Relaxed structures from a DFT study of a Ge vacancy near the interface of pseudomorphic Si0.5Ge0.5 on Si(001)

They can include metastable forms and reference structures, such as a clean host or a free molecule. Learned potentials proposed many of the starting structures, and made any amorphous part.

A periodic cell (Ge119Si360, charge -1, net moment 1 μB), relaxed in HSE06:
479
Lattice="12.174 12.174 0 -12.174 12.174 0 0 0 33.1968" pbc="T T T"
Si -0.594 1.831 0.669
Ge -1.837 5.478 0.678
Ge 1.83 6.677 0.729
Si -6.709 7.968 0.685
Si 5.465 7.97 0.701
Ge -3.061 9.165 0.71
Ge 9.118 9.166 0.712
Ge 0.627 10.315 0.714
Si -7.906 11.58 0.724
Si 4.27 11.571 0.739
Ge -4.268 12.777 0.701
Ge 7.914 12.769 0.704
Si -0.583 13.999 0.69
Si -9.128 15.211 0.726
Si 3.041 15.185 0.728
Si -5.502 16.441 0.684
Si 6.68 16.433 0.665
Ge -1.828 17.644 0.679
Ge 1.832 18.841 0.715
Ge 0.626 22.49 0.698
Ge -6.091 6.104 2.037
Ge 0.014 0.034 2.097
Ge -1.183 3.633 2.108
Si 2.413 4.821 2.12
Ge 6.076 6.113 2.065
Ge -2.402 7.322 2.148
Si 1.223 8.502 2.143
Si -7.286 9.766 2.088
Si 4.899 9.765 2.114
Si -3.702 10.965 2.132
Si 8.492 10.963 2.146
Ge 0.022 12.199 2.126
Si -8.517 13.401 2.097
Si 3.651 13.38 2.121
Ge -4.928 14.629 2.129
Ge 7.25 14.628 2.117
Ge -1.173 15.808 2.125
Si 2.407 16.976 2.101
Ge -2.382 19.494 2.139
Si 1.233 20.674 2.118
Si 0.624 4.266 3.527
Ge 4.23 5.475 3.513
Ge -4.298 6.734 3.545
Si -0.549 7.886 3.536
Ge -9.117 9.154 3.503
Ge 3.057 9.154 3.526
Si -5.503 10.365 3.509
Si 6.692 10.364 3.528
Ge -1.867 11.56 3.519
Ge 10.337 11.557 3.531
Si -10.32 12.826 3.473
Si 1.862 12.797 3.529
Si -6.741 13.96 3.533
Si 5.443 13.962 3.526
Ge -3.049 15.218 3.546
Ge 9.124 15.22 3.538
Si 0.638 16.447 3.544
Ge 4.238 17.619 3.462
Ge -4.269 18.907 3.539
Si -0.525 20.058 3.521
Si -9.724 11.053 4.842
Si 3.662 19.442 4.845
Ge 1.226 2.437 4.945
Si 0.022 6.07 4.898
Si 3.656 7.308 4.916
Si -4.928 8.573 4.909
Si 7.31 8.568 4.915
Ge -1.208 9.705 4.926
Si 2.457 11.012 4.92
Si -6.123 12.152 4.909
Si 6.08 12.173 4.91
Ge 4.856 15.789 4.948
Si 0.056 18.271 4.91
Ge -1.14 21.871 4.928
Ge -3.692 4.877 4.984
Ge -2.472 13.375 5.016
Ge 9.73 13.39 5.01
Ge 1.218 14.608 4.963
Ge -7.308 15.794 4.96
Ge -3.658 17.062 4.988
Ge 1.848 6.659 6.322
Ge -6.759 7.912 6.292
Ge 5.492 7.911 6.301
Ge -3.094 9.087 6.335
Ge 0.626 10.422 6.345
Si -7.956 11.565 6.266
Si 4.259 11.608 6.288
Si -4.367 12.775 6.339
Si 7.845 12.798 6.34
Ge 1.897 18.885 6.325
Ge -3.014 21.271 6.339
Ge 0.71 22.6 6.337
Si -0.583 1.811 6.391
Si 3.04 3.045 6.379
Ge -1.783 5.478 6.358
Si -0.615 13.989 6.388
Si 3.03 15.252 6.384
Si -5.475 16.4 6.367
Si 6.663 16.408 6.374
Ge -1.744 17.673 6.362
Si -1.171 3.625 7.732
Ge 1.194 8.523 7.744
Ge -7.821 9.627 7.699
Ge 4.856 9.788 7.707
Ge -3.825 10.925 7.748
Ge 8.567 10.998 7.731
Ge -8.534 13.359 7.747
Si -4.923 14.584 7.724
Si 7.244 14.596 7.724
Si -1.173 15.808 7.736
Si 2.493 4.851 7.754
Si -2.478 7.274 7.765
Si -12.129 12.207 7.792
Si -0.07 12.193 7.797
Ge 3.627 13.396 7.754
Si 2.488 17.063 7.763
Ge 6.029 18.241 7.769
Ge -6.013 18.254 7.766
Si -2.262 19.52 7.782
Ge 1.738 20.889 7.769
Si 4.293 5.453 9.15
Si -4.287 6.699 9.122
Ge -5.792 10.263 9.138
Si -1.914 11.508 9.133
Si 10.411 11.547 9.141
Si -6.704 14.022 9.144
Ge -3.047 15.191 9.074
Ge 9.126 15.191 9.079
Si -4.129 18.915 9.121
Ge 0.66 4.203 9.165
Ge -0.66 7.888 9.183
Ge 3.033 9.155 9.181
Ge 6.706 10.391 9.154
Si -10.308 12.664 9.203
Si 1.77 12.788 9.161
Si 5.451 14.084 9.156
Ge 0.645 16.433 9.158
Si 4.184 17.772 9.221
Ge -0.331 20.181 9.168
Ge -3.675 4.875 10.512
Si -1.298 9.741 10.548
Si -9.684 10.735 10.46
Si 2.385 11.002 10.533
Ge -2.461 13.345 10.547
Ge 9.748 13.354 10.546
Si -7.333 15.808 10.53
Si 4.799 15.892 10.526
Ge -3.633 17.059 10.513
Ge 3.51 19.798 10.466
Si 1.297 2.347 10.563
Si 0.042 6.054 10.559
Ge 3.672 7.263 10.578
Ge -4.948 8.48 10.572
Ge 7.343 8.514 10.561
Ge -6.124 12.202 10.575
Ge 6.098 12.268 10.574
Si 1.259 14.598 10.57
Si 0.112 18.285 10.573
Si -1.189 21.937 10.553
Ge -1.809 5.488 11.937
Si -6.784 7.855 11.95
Si -3.102 9.183 11.937
Si 9.167 9.188 11.941
Ge 0.56 10.363 11.923
Ge -8.015 11.569 11.948
Ge 4.206 11.611 11.944
Ge -5.495 16.399 11.941
Ge -1.768 17.695 11.922
Ge 0.65 22.546 11.935
Ge -0.555 1.795 11.968
Si 1.826 6.63 11.96
Si 5.51 7.885 11.958
Si -4.269 12.77 11.99
Si 7.94 12.799 12.005
Ge -0.582 13.977 11.959
Si -9.115 15.21 11.954
Si 3.048 15.236 11.958
Ge 6.648 16.403 11.954
Si 1.902 18.828 11.968
Ge -2.507 7.343 13.345
Ge 1.209 8.482 13.324
Ge -7.28 9.717 13.341
Ge 4.892 9.729 13.325
Si 8.58 10.982 13.34
Si 3.645 13.442 13.346
Ge 1.212 20.643 13.344
Ge -1.213 3.65 13.4
Si 2.436 4.839 13.355
Ge 6.062 6.075 13.405
Si -3.627 10.977 13.353
Si -0.024 12.153 13.38
Si -8.535 13.418 13.35
Si -4.846 14.587 13.359
Si 7.331 14.602 13.37
Ge -1.208 15.841 13.391
Si 2.441 17.03 13.371
Ge 6.031 18.259 13.409
Ge -2.47 19.521 13.361
Si 0.003 24.32 13.388
Si -1.826 11.557 14.748
Ge 1.824 12.793 14.736
Si 0.637 4.274 14.755
Si 4.213 5.447 14.786
Si -4.282 6.662 14.782
Ge -0.648 7.949 14.786
Ge 3.062 9.075 14.777
Ge -5.446 10.376 14.776
Ge 6.747 10.378 14.753
Si 10.366 11.558 14.753
Ge -10.345 12.796 14.756
Ge -6.696 14 14.767
Ge 5.482 14.006 14.773
Si -3.074 15.239 14.756
Si 9.099 15.239 14.773
Si 0.641 16.45 14.756
Si 4.212 17.615 14.809
Si -4.261 18.837 14.782
Ge -0.63 20.125 14.815
Ge 3.062 21.247 14.792
Ge -2.451 13.396 16.148
Ge 1.218 2.473 16.198
Si -3.662 4.866 16.16
Ge 0.004 6.073 16.182
Si 3.653 7.247 16.186
Ge -4.857 8.491 16.194
Ge 7.318 8.494 16.184
Si -1.235 9.787 16.181
Ge -9.73 10.946 16.204
Ge 2.443 10.95 16.191
Si -6.09 12.18 16.196
Si 6.089 12.175 16.186
Ge 9.725 13.392 16.154
Ge 1.217 14.642 16.191
Si -7.309 15.842 16.17
Si 4.866 15.839 16.185
Si -3.659 17.033 16.155
Ge 0.009 18.239 16.196
Si 3.653 19.422 16.201
Si -1.233 21.964 16.193
Si -5.482 16.443 17.529
Si 6.694 16.441 17.538
Si -0.623 1.834 17.578
Si -1.856 5.456 17.555
Si 1.844 6.697 17.575
Si -6.72 7.889 17.569
Si 5.454 7.891 17.558
Si -3.018 9.14 17.571
Si 0.579 10.353 17.563
Si -7.885 11.571 17.579
Si 4.291 11.567 17.568
Si -4.285 12.779 17.562
Si 7.89 12.774 17.563
Si -0.623 14.004 17.573
Si -9.094 15.233 17.573
Si 3.077 15.225 17.575
Si -1.856 17.625 17.557
Si 1.847 18.867 17.587
Si -3.021 21.317 17.572
Si 0.58 22.53 17.575
Si -0.008 0.009 18.931
Si -1.234 3.652 18.932
Si 2.445 4.872 18.934
Si -2.425 7.299 18.914
Si 1.211 8.526 18.917
Si -7.304 9.73 18.923
Si 4.868 9.728 18.917
Si -3.657 10.958 18.922
Si 8.514 10.957 18.926
Si -0.009 12.179 18.925
Si -8.511 13.397 18.928
Si 3.663 13.39 18.925
Si -4.878 14.618 18.908
Si 7.298 14.614 18.91
Si -1.234 15.821 18.931
Si 2.445 17.039 18.939
Si -6.085 18.254 18.917
Si 6.089 18.252 18.925
Si -2.428 19.471 18.912
Si 1.21 20.699 18.923
Si 0.606 4.26 20.279
Si 4.268 5.479 20.291
Si -4.257 6.698 20.277
Si -0.605 7.903 20.282
Si -9.136 9.137 20.282
Si 3.038 9.137 20.278
Si -5.478 10.339 20.283
Si 6.692 10.338 20.283
Si -1.833 11.568 20.285
Si 10.339 11.57 20.287
Si -10.347 12.788 20.28
Si 1.827 12.784 20.276
Si -6.691 14.008 20.286
Si 5.482 14.005 20.286
Si -3.058 15.215 20.286
Si 9.117 15.215 20.286
Si 0.605 16.431 20.28
Si 4.268 17.649 20.295
Si -4.259 18.872 20.274
Si -0.608 20.076 20.283
Si 1.215 2.437 21.641
Si -3.655 4.872 21.642
Si 0.004 6.083 21.645
Si 3.653 7.31 21.639
Si -4.867 8.518 21.644
Si 7.305 8.517 21.643
Si -1.221 9.735 21.636
Si -9.741 10.962 21.642
Si 2.432 10.96 21.64
Si -6.086 12.173 21.638
Si 6.086 12.172 21.638
Si -2.443 13.391 21.646
Si 9.731 13.392 21.648
Si 1.215 14.607 21.64
Si -3.655 17.047 21.641
Si 0.002 18.256 21.645
Si 3.652 19.482 21.641
Si -1.222 21.91 21.636
Si -7.302 15.828 21.651
Si 4.872 15.825 21.653
Si -0.612 1.827 23.001
Si 3.041 3.046 23.002
Si -1.826 5.476 23.001
Si 1.829 6.697 23.002
Si -6.696 7.914 23.002
Si 5.478 7.914 23.001
Si -3.042 9.128 23.003
Si 0.604 10.348 22.998
Si -7.913 11.569 22.999
Si 4.259 11.568 22.999
Si -4.265 12.779 23.005
Si 7.908 12.779 23.005
Si -0.612 14 23
Si 3.039 15.217 23.002
Si -5.476 16.438 23.007
Si 6.698 16.437 23.008
Si -1.827 17.651 23.002
Si 1.827 18.87 23.002
Si -3.043 21.302 23.002
Si 0.604 22.523 22.998
Si -1.218 3.653 24.363
Si 2.436 4.871 24.362
Si -6.088 6.089 24.365
Si 6.086 6.09 24.364
Si -2.434 7.302 24.362
Si 1.215 8.523 24.358
Si -7.304 9.741 24.358
Si 4.869 9.742 24.358
Si -3.653 10.953 24.363
Si 8.52 10.954 24.363
Si -0.004 12.174 24.36
Si 12.17 12.174 24.36
Si -8.522 13.394 24.359
Si 3.649 13.392 24.36
Si -4.869 14.608 24.363
Si 7.305 14.608 24.363
Si -1.218 15.826 24.362
Si 2.434 17.044 24.361
Si -2.434 19.477 24.362
Si 1.215 20.698 24.359
Si -3.042 3.041 25.723
Si 0.608 4.266 25.721
Si 4.261 5.478 25.723
Si -4.26 6.695 25.723
Si -0.609 7.915 25.722
Si -9.132 9.133 25.716
Si 3.042 9.133 25.716
Si -5.48 10.346 25.721
Si 6.693 10.346 25.72
Si -1.828 11.565 25.723
Si 10.345 11.565 25.723
Si -10.349 12.786 25.717
Si 1.823 12.785 25.718
Si -6.696 14.002 25.72
Si 5.476 14 25.718
Si -3.043 15.215 25.723
Si 0.607 16.439 25.722
Si 4.259 17.651 25.721
Si -4.26 18.869 25.723
Si -0.61 20.089 25.723
Si 1.22 2.44 27.078
Si -3.652 4.866 27.082
Si 0 6.091 27.084
Si 3.649 7.306 27.076
Si -4.87 8.521 27.081
Si 7.303 8.521 27.08
Si -1.219 9.74 27.083
Si -9.739 10.96 27.073
Si 2.434 10.959 27.075
Si -6.088 12.174 27.077
Si 6.084 12.173 27.076
Si -2.434 13.391 27.085
Si 9.739 13.391 27.085
Si 1.218 14.613 27.08
Si -7.302 15.826 27.082
Si 4.87 15.824 27.08
Si -3.653 17.041 27.083
Si -0.002 18.264 27.084
Si 3.648 19.479 27.075
Si -1.22 21.915 27.084
Si -0.603 1.829 28.438
Si 3.045 3.05 28.44
Si -1.827 5.479 28.442
Si 1.826 6.703 28.443
Si -6.7 7.907 28.433
Si 5.475 7.909 28.434
Si -3.048 9.134 28.444
Si 9.124 9.132 28.444
Si 0.611 10.352 28.436
Si -7.915 11.568 28.435
Si 4.258 11.566 28.436
Si -4.265 12.784 28.44
Si 7.907 12.782 28.438
Si -0.605 14.001 28.442
Si 3.045 15.219 28.44
Si -5.477 16.432 28.445
Si 6.695 16.429 28.441
Si -1.828 17.651 28.443
Si 1.826 18.875 28.442
Si 0.612 22.528 28.435
Si -1.212 3.652 29.799
Si 2.44 4.879 29.801
Si 6.081 6.086 29.799
Si -2.443 7.304 29.8
Si 1.219 8.533 29.801
Si -7.306 9.736 29.786
Si 4.868 9.736 29.789
Si -3.653 10.964 29.804
Si 8.517 10.962 29.803
Si -12.161 12.18 29.798
Si 0.012 12.176 29.801
Si -8.523 13.395 29.796
Si 3.651 13.39 29.799
Si -4.873 14.604 29.807
Si 7.297 14.602 29.803
Si -1.214 15.824 29.803
Si 2.44 17.047 29.799
Si 6.08 18.255 29.796
Si -2.446 19.476 29.801
Si 1.218 20.706 29.798
Si -0.613 7.922 31.149
Si 10.355 11.575 31.147
Si 9.131 15.211 31.149
Si -0.615 20.092 31.145
Si 0.619 4.261 31.158
Si 4.261 5.487 31.172
Si -4.275 6.696 31.156
Si -9.124 9.135 31.156
Si 3.05 9.136 31.161
Si 6.684 10.349 31.156
Si -5.489 10.352 31.151
Si -1.817 11.577 31.155
Si -10.337 12.785 31.169
Si 1.837 12.775 31.172
Si -6.708 14.007 31.166
Si 5.467 13.998 31.169
Si -3.042 15.212 31.161
Si 0.62 16.426 31.157
Si 4.261 17.651 31.169
Si -4.275 18.87 31.165
Si 1.236 2.441 32.53
Si -3.685 4.853 32.497
Si 0.003 6.096 32.492
Si 3.669 7.323 32.529
Si -4.896 8.525 32.508
Si 7.278 8.525 32.519
Si -1.218 9.748 32.503
Si -9.699 10.963 32.525
Si 2.476 10.957 32.536
Si -6.117 12.169 32.512
Si 6.058 12.163 32.522
Si -2.405 13.4 32.527
Si 9.763 13.399 32.512
Si 1.234 14.603 32.531
Si -7.325 15.83 32.535
Si 4.846 15.818 32.537
Si -3.689 17.027 32.511
Si 0.004 18.263 32.484
Si 3.669 19.492 32.518
Si -1.22 21.922 32.494

A periodic cell (Ge119Si360, charge -2), relaxed in HSE06:
479
Lattice="12.174 12.174 0 -12.174 12.174 0 0 0 33.1968" pbc="T T T"
Si -0.582 1.818 0.682
Ge -1.833 5.473 0.68
Ge 1.836 6.669 0.727
Si -6.709 7.967 0.697
Si 5.474 7.967 0.701
Ge -3.059 9.163 0.713
Ge 9.129 9.16 0.722
Ge 0.633 10.308 0.711
Si -7.905 11.571 0.739
Si 4.282 11.567 0.742
Ge -4.266 12.775 0.705
Ge 7.933 12.756 0.725
Si -0.585 13.986 0.676
Si -9.122 15.199 0.737
Si 3.049 15.186 0.731
Si -5.495 16.441 0.684
Si 6.674 16.438 0.679
Ge -1.821 17.649 0.687
Ge 1.836 18.843 0.728
Ge 0.634 22.481 0.714
Ge -1.176 3.628 2.109
Si 2.419 4.815 2.122
Ge 6.09 6.114 2.068
Ge -2.399 7.318 2.148
Si 1.233 8.496 2.139
Si -7.296 9.757 2.109
Si 4.917 9.763 2.116
Si -3.703 10.961 2.138
Ge -12.146 12.199 2.12
Ge 0.026 12.193 2.12
Si -8.519 13.387 2.117
Si 3.658 13.377 2.119
Ge -4.92 14.632 2.132
Ge 7.252 14.625 2.119
Ge -1.168 15.793 2.105
Si 2.418 16.973 2.108
Ge 6.059 18.278 2.06
Si 1.238 20.67 2.143
Si 8.531 10.953 2.174
Ge -2.355 19.502 2.16
Si 0.631 4.258 3.53
Ge 4.24 5.475 3.508
Ge -4.298 6.73 3.541
Si -0.541 7.882 3.53
Ge -9.117 9.147 3.542
Ge 3.071 9.149 3.521
Si -5.506 10.362 3.515
Si 6.714 10.36 3.534
Ge -1.862 11.559 3.516
Si -10.306 12.791 3.512
Si 1.866 12.787 3.521
Si -6.732 13.962 3.532
Si 5.444 13.966 3.53
Ge -3.037 15.228 3.542
Ge 9.13 15.207 3.535
Si 0.633 16.428 3.519
Ge 4.206 17.665 3.511
Ge -4.252 18.908 3.541
Ge 10.391 11.503 3.583
Si -0.502 20.041 3.562
Ge 1.226 2.426 4.948
Si 0.03 6.068 4.894
Si 3.676 7.309 4.913
Si -4.943 8.559 4.911
Si 7.349 8.571 4.924
Ge -1.203 9.7 4.918
Si -9.763 11.013 4.911
Si 2.466 11.004 4.91
Si -6.111 12.162 4.913
Si 6.089 12.172 4.908
Ge 1.226 14.6 4.943
Ge 4.844 15.798 4.944
Si 0.135 18.233 4.906
Si 3.521 19.434 4.941
Ge -3.685 4.869 4.973
Ge -2.456 13.385 5.007
Ge 9.742 13.373 5
Ge -7.3 15.798 4.958
Ge -3.637 17.069 4.996
Ge -0.988 21.862 5.033
Ge 1.859 6.666 6.314
Ge -6.794 7.892 6.271
Ge 5.518 7.912 6.297
Ge -3.094 9.085 6.322
Ge 0.632 10.423 6.336
Si -7.948 11.582 6.258
Si 4.266 11.603 6.28
Si -4.347 12.789 6.329
Si 7.859 12.787 6.337
Ge -1.701 17.682 6.339
Ge -2.951 21.267 6.336
Si -0.583 1.794 6.39
Si 3.043 3.055 6.372
Ge -1.78 5.478 6.35
Si -0.601 13.995 6.38
Si 3.015 15.262 6.378
Si -5.463 16.405 6.36
Si 6.667 16.399 6.36
Ge 1.702 19.133 6.492
Ge 0.905 22.352 6.599
Si -1.167 3.622 7.719
Si 2.503 4.863 7.748
Ge 1.2 8.527 7.736
Ge -7.629 9.69 7.692
Ge 4.866 9.785 7.7
Ge -3.745 10.955 7.729
Ge 8.589 10.986 7.726
Si -12.124 12.164 7.745
Ge -8.533 13.375 7.746
Ge 3.633 13.4 7.735
Si -4.916 14.59 7.718
Si 7.255 14.59 7.713
Si -1.166 15.815 7.728
Si 2.42 17.115 7.662
Ge 6.036 18.236 7.748
Si -2.476 7.278 7.755
Si -0.038 12.205 7.787
Ge -5.983 18.26 7.766
Si -2.181 19.529 7.787
Ge 2.376 21.268 8.95
Si 4.307 5.464 9.142
Si -4.286 6.694 9.109
Ge -5.674 10.311 9.113
Ge 6.723 10.379 9.143
Si -1.869 11.532 9.126
Si 10.431 11.544 9.136
Si -6.702 14.039 9.136
Si 5.465 14.051 9.14
Ge -3.04 15.196 9.064
Ge 9.134 15.188 9.07
Ge 0.66 16.43 9.144
Si 4.176 17.638 9.127
Si -4.08 18.922 9.107
Ge 0.645 4.26 9.152
Ge -0.664 7.911 9.173
Ge 3.04 9.157 9.173
Si -10.387 12.823 9.168
Si 1.793 12.79 9.155
Ge -0.21 20.186 9.173
Ge -3.673 4.873 10.501
Ge -4.922 8.497 10.542
Si -1.293 9.757 10.542
Si -9.852 10.976 10.485
Si 2.391 11 10.527
Ge 9.746 13.346 10.537
Ge -2.457 13.356 10.54
Si -7.335 15.82 10.527
Si 4.804 15.841 10.512
Ge -3.639 17.057 10.505
Ge 3.507 19.522 10.453
Si -1.21 21.909 10.54
Si 1.266 2.442 10.573
Si 0.031 6.09 10.554
Ge 3.673 7.267 10.573
Ge 7.35 8.504 10.552
Ge -6.104 12.219 10.555
Ge 6.108 12.248 10.565
Si 1.258 14.596 10.558
Si 0.063 18.257 10.571
Ge -1.815 5.5 11.931
Si -6.793 7.893 11.885
Si -3.096 9.188 11.934
Si 9.156 9.194 11.943
Ge 0.564 10.367 11.92
Ge -8.013 11.577 11.901
Ge 4.211 11.607 11.939
Ge -5.498 16.405 11.936
Ge 6.644 16.4 11.934
Ge -1.791 17.677 11.935
Ge -0.574 1.819 11.967
Si 3.053 3.063 11.953
Si 1.824 6.64 11.955
Si 5.514 7.884 11.95
Si -4.266 12.784 11.987
Si 7.938 12.802 12.001
Ge -0.58 13.98 11.954
Si 3.044 15.222 11.952
Si 1.834 18.783 11.985
Ge 0.562 22.586 11.971
Ge -2.509 7.351 13.342
Ge 1.208 8.488 13.324
Ge -7.315 9.724 13.309
Ge 4.892 9.727 13.321
Si -3.631 10.984 13.343
Si 8.569 10.986 13.343
Si -8.548 13.42 13.32
Si 3.643 13.435 13.344
Ge 1.21 20.661 13.32
Ge -1.225 3.666 13.402
Si 2.434 4.855 13.359
Ge 6.06 6.079 13.403
Si -0.028 12.156 13.376
Si 12.142 12.184 13.415
Si -4.849 14.595 13.357
Si 7.324 14.606 13.363
Ge -1.218 15.831 13.399
Si 2.436 17.008 13.379
Ge 6.004 18.274 13.358
Ge -2.48 19.522 13.356
Ge -5.464 10.378 14.746
Si -1.831 11.558 14.744
Ge -10.35 12.806 14.749
Ge 1.82 12.792 14.734
Ge -6.709 14 14.748
Si 0.632 4.282 14.754
Si 4.212 5.457 14.787
Si -4.307 6.674 14.753
Ge -0.65 7.953 14.784
Ge 3.062 9.076 14.776
Ge 6.738 10.382 14.756
Si 10.341 11.573 14.768
Ge 5.478 14.008 14.769
Si -3.082 15.236 14.763
Si 9.087 15.249 14.77
Si 0.631 16.442 14.762
Si 4.21 17.621 14.797
Si -4.264 18.84 14.783
Ge -0.631 20.13 14.799
Ge 3.048 21.249 14.784
Si -3.682 4.88 16.145
Ge 1.216 2.48 16.195
Ge 0 6.078 16.183
Si 3.651 7.253 16.19
Ge -4.873 8.498 16.175
Ge 7.313 8.497 16.185
Si -1.241 9.79 16.178
Ge 2.439 10.95 16.19
Ge -9.737 10.953 16.195
Si -6.103 12.179 16.179
Si 6.081 12.179 16.188
Ge -2.459 13.393 16.15
Ge 9.708 13.407 16.163
Ge 1.213 14.637 16.193
Si -7.317 15.841 16.161
Si 4.864 15.844 16.177
Si -3.664 17.036 16.156
Ge 0.005 18.245 16.188
Si 3.647 19.424 16.192
Si -1.237 21.967 16.186
Si -1.87 5.464 17.543
Si -5.489 16.441 17.524
Si 6.687 16.446 17.535
Si -0.628 1.84 17.574
Si 1.84 6.701 17.576
Si -6.727 7.893 17.562
Si 5.451 7.895 17.561
Si -3.031 9.143 17.559
Si 0.574 10.355 17.562
Si -7.892 11.573 17.571
Si 4.285 11.57 17.57
Si -4.297 12.774 17.554
Si 7.878 12.78 17.569
Si -0.629 14.003 17.573
Si -9.098 15.238 17.571
Si 3.074 15.23 17.57
Si -1.859 17.629 17.554
Si 1.842 18.87 17.582
Si -3.023 21.318 17.57
Si 0.574 22.534 17.569
Si -0.013 0.013 18.927
Si -1.243 3.659 18.924
Si 2.442 4.875 18.934
Si -2.435 7.304 18.907
Si 1.207 8.53 18.917
Si -7.311 9.732 18.919
Si 4.865 9.732 18.919
Si -3.666 10.957 18.918
Si 8.511 10.959 18.925
Si -0.013 12.179 18.926
Si -8.515 13.399 18.923
Si 3.66 13.395 18.924
Si -4.884 14.616 18.902
Si 7.29 14.621 18.912
Si -1.237 15.824 18.929
Si 2.441 17.043 18.935
Si -6.091 18.253 18.915
Si 6.083 18.257 18.921
Si -2.432 19.473 18.911
Si 1.207 20.703 18.919
Si 0.599 4.264 20.274
Si 4.265 5.481 20.291
Si -4.262 6.7 20.274
Si -0.613 7.905 20.278
Si -9.14 9.139 20.28
Si 3.034 9.139 20.279
Si -5.484 10.339 20.282
Si 6.69 10.34 20.284
Si -1.84 11.568 20.281
Si 10.337 11.572 20.285
Si -10.35 12.79 20.277
Si 1.823 12.786 20.276
Si -6.695 14.008 20.284
Si 5.477 14.008 20.288
Si -3.063 15.214 20.28
Si 9.114 15.218 20.285
Si 0.602 16.433 20.279
Si 4.264 17.652 20.293
Si -4.263 18.871 20.272
Si -0.611 20.078 20.281
Si 1.21 2.439 21.637
Si -3.658 4.875 21.64
Si -0.001 6.086 21.643
Si 3.65 7.312 21.64
Si -4.871 8.519 21.644
Si 7.303 8.517 21.642
Si -1.225 9.736 21.635
Si -9.744 10.964 21.64
Si 2.429 10.962 21.641
Si -6.089 12.173 21.637
Si 6.085 12.174 21.639
Si -2.447 13.391 21.643
Si 9.729 13.395 21.646
Si 1.211 14.609 21.64
Si -7.305 15.828 21.65
Si -3.658 17.046 21.639
Si 0 18.257 21.644
Si 3.649 19.485 21.64
Si -1.223 21.911 21.635
Si 4.868 15.828 21.653
Si -0.613 1.828 23
Si 3.037 3.046 23
Si -1.829 5.477 23.001
Si 1.825 6.698 23.001
Si -6.699 7.914 23.002
Si 5.476 7.915 23.002
Si -3.045 9.128 23.003
Si 9.129 9.127 23.001
Si 0.601 10.349 22.997
Si -7.916 11.569 22.998
Si 4.258 11.569 23
Si -4.267 12.779 23.005
Si 7.907 12.78 23.005
Si -0.616 14 23
Si 3.036 15.218 23.003
Si -5.479 16.438 23.007
Si 6.695 16.438 23.007
Si -1.829 17.65 23
Si 1.825 18.87 23.002
Si 0.603 22.523 22.997
Si -1.219 3.653 24.363
Si 2.433 4.872 24.362
Si -6.09 6.089 24.365
Si 6.085 6.089 24.365
Si -2.435 7.302 24.363
Si 1.213 8.524 24.359
Si -7.306 9.742 24.359
Si 4.869 9.742 24.359
Si -3.655 10.954 24.364
Si 8.52 10.954 24.362
Si -0.006 12.174 24.36
Si 12.169 12.175 24.36
Si -8.525 13.395 24.359
Si 3.649 13.393 24.361
Si -4.87 14.608 24.363
Si 7.304 14.608 24.364
Si -1.219 15.826 24.363
Si 2.432 17.045 24.364
Si -2.435 19.476 24.362
Si 1.214 20.698 24.36
Si -3.043 3.04 25.724
Si 0.607 4.265 25.723
Si 4.26 5.477 25.723
Si -4.261 6.693 25.724
Si -0.61 7.914 25.724
Si -9.132 9.132 25.718
Si 3.042 9.132 25.717
Si -5.481 10.346 25.722
Si 6.694 10.345 25.721
Si -1.829 11.564 25.725
Si 10.346 11.564 25.723
Si -10.35 12.786 25.718
Si 1.823 12.785 25.719
Si -6.698 14.001 25.72
Si 5.477 14 25.72
Si -3.043 15.214 25.725
Si 0.607 16.438 25.724
Si 4.259 17.65 25.724
Si -4.26 18.868 25.724
Si -0.61 20.088 25.724
Si 1.22 2.44 27.08
Si -3.652 4.865 27.085
Si 0 6.09 27.086
Si 3.649 7.305 27.078
Si -4.872 8.519 27.081
Si 7.305 8.521 27.082
Si -1.22 9.739 27.085
Si -9.739 10.96 27.076
Si 2.435 10.958 27.076
Si -6.088 12.174 27.079
Si 6.087 12.173 27.078
Si -2.433 13.39 27.088
Si 9.741 13.39 27.086
Si 1.22 14.611 27.083
Si -7.302 15.825 27.083
Si 4.871 15.823 27.083
Si -3.652 17.04 27.085
Si -0.001 18.263 27.087
Si 3.648 19.479 27.078
Si -1.219 21.914 27.086
Si -0.602 1.826 28.443
Si 3.046 3.047 28.443
Si -1.826 5.475 28.445
Si 1.828 6.7 28.445
Si -6.699 7.906 28.437
Si 5.477 7.907 28.436
Si -3.049 9.13 28.444
Si 9.127 9.131 28.446
Si 0.613 10.351 28.438
Si -7.914 11.566 28.439
Si 4.261 11.564 28.438
Si -4.265 12.782 28.443
Si 7.911 12.78 28.441
Si -0.603 13.999 28.445
Si 3.048 15.216 28.445
Si -5.477 16.43 28.447
Si 6.697 16.427 28.446
Si -1.826 17.65 28.447
Si 1.827 18.873 28.446
Si 0.613 22.526 28.439
Si -1.211 3.649 29.805
Si 2.442 4.875 29.805
Si 6.084 6.084 29.802
Si -2.443 7.301 29.803
Si 1.221 8.531 29.803
Si -7.305 9.734 29.79
Si 4.873 9.734 29.792
Si -3.656 10.958 29.804
Si 8.522 10.96 29.806
Si -12.159 12.178 29.803
Si 0.015 12.174 29.804
Si -8.521 13.393 29.801
Si 3.658 13.387 29.804
Si -4.872 14.602 29.812
Si 7.303 14.599 29.808
Si -1.211 15.823 29.807
Si 2.442 17.046 29.803
Si 6.081 18.254 29.8
Si -2.441 19.476 29.804
Si 1.221 20.705 29.802
Si -0.612 7.917 31.15
Si 0.623 4.254 31.163
Si 4.265 5.482 31.175
Si -4.274 6.694 31.162
Si -9.121 9.133 31.162
Si 3.055 9.132 31.163
Si -5.489 10.349 31.157
Si 6.69 10.345 31.16
Si -1.818 11.568 31.151
Si 10.36 11.572 31.154
Si -10.333 12.779 31.176
Si 1.843 12.774 31.175
Si -6.706 14.002 31.173
Si 5.477 13.992 31.176
Si -3.039 15.211 31.164
Si 9.134 15.208 31.16
Si 0.623 16.426 31.162
Si 4.263 17.651 31.175
Si -4.271 18.868 31.167
Si -0.61 20.091 31.151
Si 1.242 2.435 32.538
Si -3.688 4.851 32.507
Si 0.006 6.091 32.493
Si 3.675 7.32 32.531
Si -4.897 8.521 32.516
Si 7.289 8.524 32.523
Si -1.216 9.744 32.503
Si -9.698 10.957 32.535
Si 2.485 10.955 32.538
Si -6.119 12.164 32.522
Si 6.076 12.157 32.532
Si -2.406 13.389 32.52
Si 9.771 13.394 32.523
Si 1.24 14.602 32.533
Si -7.322 15.826 32.542
Si 4.851 15.814 32.538
Si -3.68 17.03 32.516
Si 0.012 18.263 32.492
Si 3.671 19.49 32.526
Si -1.211 21.92 32.504
